According to r2SCAN+rVV10, a neutral selenium vacancy (next to 1 Pt and 2 Ti) in Pt1 Se2 Te2 Ti1 [No. 6] (24 atoms per supercell, pure elements as reference) (remark: doubtful: it includes the strain energy of another functional's geometry) has a formation enthalpy of 2.3 eV. According to HSEsol, a neutral bismuth vacancy (site 1 of 2) in Bi4 Ca1 Cd1 O12 [No. 6] (36-site supercell) has a calculated max. energy gap near E_F of 0.917 eV, a calculated energy separation between the highest filled and lowest empty states of 0.917 eV, a net spin magnetic moment per cell of 5 μB and a maximum local spin moment of 0.801 μB. At the DFT (r2SCAN) level, the (11-20) facet of As1 In2 N1 [No. 156] (7.7 Å thick film) shows a CBM depth below vacuum of 4.6 eV. According to PBE+D3(BJ), the (0001) surface of β-Sn3N4 [P63/m] (6.9 Å film) has a CBM depth below vacuum of 5.0 eV. According to PET-OMat-S (machine-learned potential), the (010) facet of FeB-type titanium monosilicide [No. 62] (5.4 Å thick film) has a surface energy per unit area of 1.9 J/m2. At the WC level, the (11-20) facet of Al2 As3 In1 [No. 156] (4.1 Å thick film) shows a CBM depth below vacuum of 3.6 eV. According to DFT (LDA), In2SeS [P-6m2] has a formation enthalpy of -0.5 eV per atom. At the DFT (r2SCAN) level, the (100) facet of Al4 Sr1 [No. 139] (11.0 Å thick film) shows a calculated VBM–CBM gap of 0.0 eV.